Calculated properties

| Formula | Space group | Case | Method | Remark | Result |
|---|---|---|---|---|---|
| Ru(chd) adsorbed on Ru(0001) precovered with 1.9 C6H6 per nm² | - | 1.59 nm² cell, chd: 1,3-cyclohexadiene | r²SCAN+rVV10//rev-vdW-DF2 | the same calculation in rev-vdW-DF2 missed its lab check on clean surfaces | formation energy w.r.t. Ru(s) + CH4(g) + H2(g) 6.60 eV |
| low-density a-InGaZnO4 (ρ = 5.24 g/cm³) | - | In atom (neighbours O at 2.08, 2.09, 2.12 and 2.23 Å; H at 1.84 Å; nearest metal Zn at 2.92 Å; 1.84 Å from the defect) at interstitial H (charge -1; as H on metal; nearest metals In at 1.8 Å, In at 1.9 Å, Zn at 2.8 Å, Zn at 3.0 Å and Zn at 3.3 Å) | LAK ΔSCF on r²SCAN geometries | not checked against measurements; a learned potential made the glass; usually not the lowest form at this charge; includes a lasting rearrangement of the glass; without the cell's charged background, about 0.2 eV higher per unit of positive charge | ΔBE(In 3d) relative to the In mean in the defect-free film -0.56 eV |
| TaCl5 adsorbed on hydroxylated m-HfO2(-111), 2.3 terminal + 2.3 bridging OH nm⁻² | - | adsorbed without dissociation, 0.76/nm² | HSE06-D3//r²SCAN+rVV10 | not checked against measurements; a bond of the surface opens | binding energy to the surface (negative if bound) -3.30 eV |
| cubic yttria | Ia-3 | N(O) center, charge +3, spin 1, about C1 symmetry, nucleus: Y with 5 O at 2.12 to 2.28 Å and 1 N at 2.68 Å, 2.68 Å from the atom with the most spin | r²SCAN on HSE06 geometries | this charge is never the stable one | atomic spin population (Voronoi partitioning) 0.009 electrons |
| amorphous SiO2 with 4.1 OH/nm² | - | NH3 adsorbed on a full inhibitor layer of bis(dimethylamino)dimethylsilane (bound by SiMe2(NMe2)2 + H* → SiC4H12N* + C2H7N; 2.1 per nm²), 1.45 nm² supercell | optB88-vdW//r²SCAN+rVV10 | r2SCAN+rVV10 missed its lab check on layers' densities and losses; one patch of a glass that a learned potential made; the slab has a lower form | molecular ΔE_ads (negative for binding) -0.36 eV |
| Cu2O(100) with 5.6 bridging OH per nm² (a model of copper's native oxide) | - | reaction Mo(C6H6)2 → Mo(C6H6)* + C6H6, 1.43 nm² cell, gas at 10 Pa | transition-state theory on r²SCAN+rVV10 | this method missed its lab check on sticking probabilities; a higher saddle may lie on the way; a lower path may exist; a structure isn't fully relaxed; an unconfirmed saddle; its electronic state is in doubt; with estimated vibrations | log10 of the reaction probability at 250 °C -10.7 |
| COH* → CO* + H* on Ni(111) | - | - | RPBE//rev-vdW-DF2 | not checked against measurements | reaction energy relative to isolated adsorbed species, without coadsorbate interactions -1.00 eV |
| a-Si3N4 slab terminated by NH2 (4.3 nm⁻²) and NH (4.3 nm⁻²) | - | reaction Zr(NMe2)4 → ZrC8H24N4* (in which the surface's N-Si bond parts; Zr(NMe2)4 = tetrakis(dimethylamido)zirconium), cell footprint 1.16 nm², gas pressure set to 10 Pa | transition-state theory on optB88-vdW//r²SCAN+rVV10 | r2SCAN+rVV10 missed its lab check on sticking probabilities; its edge-sharing tetrahedra may be unusually reactive; one patch of a glass that a learned potential made; the slab has a lower form; with estimated vibrations | base-10 logarithm of the unimolecular rate constant from the adsorbed state in s⁻¹ at 250 °C -1.8 |
| Cu (111), bare | - | SiH3(NSi2H6) adsorbed, cell footprint 0.88 nm², gas pressure set to 10 Pa | transition-state theory on r²SCAN+rVV10 | - | log10 of the equilibrium fractional coverage of the molecular (non-dissociated) precursor state at 250 °C, ignoring its reactions -1.5 |
| amorphous phase of In-Ga-Zn-O with 3:1:2 cation stoichiometry | - | O atom (neighbours Ga at 1.82 Å (which has 4 O), In at 2.11 Å (5 O), Zn at 2.18 Å (4 O), In at 2.22 Å (6 O); 1.58 Å from the defect) at an O vacancy (charge +2; the missing O was bonded to 1 In, 2 Ga and 1 Zn; nearest metals Zn at 2.0 Å, In at 2.1 Å, Ga at 2.2 Å, Ga at 2.3 Å and In at 3.7 Å) | DFT (r2SCAN) | such values missed their lab check; a learned potential made the glass; includes a lasting rearrangement of the glass | C_Q(¹⁷O) 1.97 MHz; ηQ 0.23 |
| a-InGaO (In:Ga = 1:2) | - | O atom (bonded to 1 In and 3 Ga; 3.07 Å from the defect) at interstitial H (charge +1; as a hydroxyl; nearest metals Ga at 2.4 Å, Ga at 2.4 Å, Ga at 2.7 Å, Ga at 2.8 Å and Ga at 3.0 Å) | DFT (r2SCAN) | not checked against measurements; a learned potential made the glass; includes a lasting rearrangement of the glass; without the cell's charged background, about 0.2 eV higher per unit of positive charge; with the core hole its sign may differ | initial-state O 1s core-level shift (CLS) from the mean O binding energy in the defect-free film -0.18 eV; initial-state oxygen 1s core-electron binding energy minus that of the same atom without the defect -0.04 eV |
| Hacac* → acac* + H* on the Ir(111) surface | - | Hacac: acetylacetone (enol), acac: acetylacetonate | RPBE//rev-vdW-DF2 | the reactant is unbound in this method, so this means little | ETS − EIS, with the adsorbed reactant as initial state 0.54 eV |
| an isolated pair of neutral V and Au atoms | - | lowest electronic state found, relative to the separate atoms | scalar-relativistic ωB97M-V | not checked against measurements | pair potential V(r) at r = 0.3 Å 10107.4 eV; pair potential V(r) at r = 0.35 Å 6747.0 eV; pair potential V(r) at r = 0.4 Å 4605.4 eV; pair potential V(r) at r = 0.45 Å 3235.8 eV; pair potential V(r) at r = 0.5 Å 2340.5 eV; pair potential V(r) at r = 0.6 Å 1294.2 eV |
| H elimination from adsorbed cyclo[CH2CH2CH2CHCH] to adsorbed cyclo[CH2CH2CHCHCH] plus adsorbed H on the Si-terminated TaSi2(10-12) surface | - | - | rev-vdW-DF2 | not checked against measurements | reaction energy relative to isolated adsorbed species, without coadsorbate interactions -0.03 eV |
| Al2O3 (amorphous, bare surface) | - | O atom (bonded to O and Al of the surface) of adsorbed atomic O, areal coverage of 0.90 per square nanometer | r²SCAN ΔSCF on r²SCAN+rVV10 geometries | one small patch, and a learned potential made the glass; less sure, as electrons probably drifted into a level that the hole pulls down | EB(O 1s) (adsorbate-free surface E_vac = 0, calibrated to one experimental line) 537.31 eV; ΔBE(O 1s) vs. the substrate peak 0.44 eV; ΔBE_final(O 1s) vs. substrate peak 0.06 eV |
| N at the Σ11(113)[1-10] STGB in bcc Mo | - | interstitial impurity, 3.04 impurity atoms per nm² | PBEsol + Landauer transport | the same calculation in r2SCAN missed its lab check on pure metals' clean boundaries; may not be converged | solute-induced increase in specific grain boundary resistance 0.067 fΩ m²; resistance-area product 0.884 fΩ m²; mean electron reflection probability 52.6 %; specific Landauer conductance (per unit area) 0.5957 ×10¹⁵ S/m² |
| isolated Mo adatom on Co(0001) with 25% Cu in the top layer | - | - | transition-state theory on RPBE | not checked against measurements; functionals disagree on its spin; the added element's arrangement is assumed; the prefactor is assumed, and may be tenfold off | exchange frequency per pathway with a surface atom at 25 °C 1.1e-13 s⁻¹; exchange frequency per pathway with a surface atom at 100 °C 1.7e-08 s⁻¹; exchange frequency per pathway with a surface atom at 250 °C 0.013 s⁻¹; exchange frequency per pathway with a surface atom at 400 °C 24 s⁻¹ |
| CH3Cl adsorbed on Al-terminated γ-TiAl(110) | - | - | rev-vdW-DF2 | - | change in zero-point vibrational energy (ZPVE) upon adsorption 0.02 eV; net Bader charge of the adsorbate -0.06 e; work function shift on adsorption at 1 adsorbate per 1.37 nm² -0.39 eV; highest unscaled harmonic adsorbate frequency ω_max 3087 1/cm |
| monoclinic (P21/c) ZrO2 with La on 12.5% and Ge on 6.25% of cation sites and compensating vacancies on 3.12% of O sites | - | zero pressure, one Zr26La4Ge2O62 SQS | hybrid DFT (HSE06) | not checked against measurements; the monoclinic phase is strongly distorted | shortest cell edge in the pseudocubic setting 5.196 Å; intermediate pseudocubic lattice parameter 5.227 Å; largest pseudocubic lattice parameter 5.390 Å |
| CH3NH2 adsorbed on Si-terminated IrSi(011) (axes b < a < c) | - | - | RPBE//rev-vdW-DF2 | the same calculation in rev-vdW-DF2 missed its lab check on binding energies | Gibbs free energy change on adsorption (harmonic) at 200 °C and 10 Pa 0.35 eV; Gibbs free energy change on adsorption (harmonic) at 300 °C and 10 Pa 0.60 eV; Gibbs free energy change on adsorption (harmonic) at 400 °C and 10 Pa 0.84 eV |
| NiSi (nickel monosilicide) | Pnma | freestanding 0.5 nm thick membrane with (010) surface orientation, made, 3 monolayers, 300 K, transport along [001] | PBEsol on rescaled r²SCAN geometries | not checked against measurements | conductance per unit width in the ballistic limit 4.64 G₀/nm; conductance per unit cross-section in the ballistic limit 0.720 ×10¹⁵ S/m²; ballistic G/A as a fraction of the bulk value 1.41; relative conductivity σ/σ_bulk (constant-τ approximation, same τ for both) 1.12 |
| an isolated pair of neutral Be and Os atoms | - | lowest electronic state found, spin-unrestricted | scalar-relativistic r²SCAN | - | Nα − Nβ at R = 1 Å 2; Nα − Nβ at R = 1.1 Å 2; Nα − Nβ at R = 1.2 Å 2; Nα − Nβ at R = 1.3 Å 2 |
| the gas-phase dissociative ionization e⁻ + SO2Br2 → SO2Br⁺ (rearranged) + Br + 2 e⁻ | - | - | r²SCAN-D4//ωB97X-D3(BJ) | not checked against measurements | 0 K thermochemical limit for the reaction 11.91 eV |
| W self-diffusion along the Σ19 (116)[1-10] symmetric tilt grain boundary in bcc W | - | - | DFT (r2SCAN) | this method missed its lab check | vacancy formation energy Ev^f (W) 1.32 eV; energy of formation of a W self-interstitial 0.46 eV |
| crystalline W(C2H4)2(CO)4 | - | molecular crystal, space group Aea2, 2 formula units per primitive cell | rev-vdW-DF2 | this method missed its lab check on differences between like compounds; probably too high, as the crystal has no thermal expansion or disorder | sublimation entropy ΔS_sub at 298 K and 1 bar 197 J/(mol K) |
| gaseous CH2I2⁻ | - | doublet, in loosely held pieces, anion of: diiodomethane | ωB97X-D3(BJ) | - | minimum interatomic separation between C and H 1.079 Å; minimum interatomic separation between C and I 2.039 Å |
| diamond cubic silicon | Fd-3m | Cr(Si) center | DD-RSH-CAM | may be too deep; less sure for a partly filled d or f shell; this method missed its lab check | (0/1-) defect level above the top of the valence band 0.87 eV; (0/1-) defect level below the bottom of the conduction band 0.22 eV |
| the aqueous cleavage of the Si-N bond of Si(NHSiH3)3-NH2 (a cluster model of silicon nitride) by HF with H3PO4 | - | 3 further explicit waters, etchant at 1 mol/L, its parts already together, associative path | PBE0-D3(BJ)/SMD//B3LYP-D4 | this method missed its lab check; the change with temperature is unreliable; ωB97M-V's Si-N barriers are far below those from measured etch rates | log10(k_Eyring/s⁻¹) per bond at 80 °C with 1 mol/L pre-associated etchant 2.6; log10(k_Eyring/s⁻¹) per bond at 160 °C with 1 mol/L pre-associated etchant 4.6 |
| the reaction Si2H6* → SiH3SiH2* + H* on Si-terminated Mo3Si(110) | - | - | r²SCAN+rVV10//rev-vdW-DF2 | the same calculation in rev-vdW-DF2 missed its lab check; the barrier may be too low, as DFT didn't follow the whole path | apparent activation energy relative to the gas-phase reactant -1.46 eV |
| reaction Sc(Me-amd)* + H* → Sc* + HMe-amd* on Al/Sc-terminated Al3Sc(111) | - | HMe-amd: N,N'-dimethylacetamidine, Me-amd: N,N'-dimethylacetamidinate | rev-vdW-DF2 | this method missed its lab check; the saddle is only one stage's, and another may be higher; the barrier may be too low, as DFT didn't follow the whole path; DFT didn't follow the whole path | activation barrier with respect to the separately adsorbed reactants 2.35 eV |
| gallium dangling bond back-bonded to three nitrogen atoms near the interface of HfO2 with the (0001) surface of GaN | - | 0.7 Å into the GaN from interface 1, the Ga face, (0001), of GaN against HfO2, total charge 0, reaction: Ga• + H2 → Ga-H + H | RPBE | one path at one site in one model; the released atom ends up bonded, not free; a doubtful saddle; no saddle lies above both ends; not checked against measurements | relative energy of the transition state (zero: separated neutral dangling bond and H2 gas molecule) 1.56 eV |
| the reaction H2O* + F* → HF* + OH* on Rh(211) | - | - | RPBE//rev-vdW-DF2 | not checked against measurements | reaction energy relative to isolated adsorbed species, without coadsorbate interactions 0.12 eV |